DFT results

Within r²SCAN on HSE06 geometries, Mg on Hf's site next to Sc on Hf's site in monoclinic HfO2 (P21/c) (charge 0, spin 1/2, about C1 symmetry, nucleus: Hf with 7 O at 2.05 to 2.31 Å, 3.12 Å from the atom with the most spin) is found to have a net spin on the atom (in its Voronoi cell) of -0.006 electrons.